r²SCAN run on CaLa4Au5 (P4/mmm), (101) surface, 10.8 Å film finished: mean nearest-neighbour (NN) spacing = 3.092 Å, geometric slab thickness excluding atomic radii = 9.845 Å, minimum distance between any two atoms = 2.994 Å
GGA-PBEsol run on HfTiAu₁₀Zn₈ (I4/mmm) finished: degree of spin polarisation around EF = 4.56 %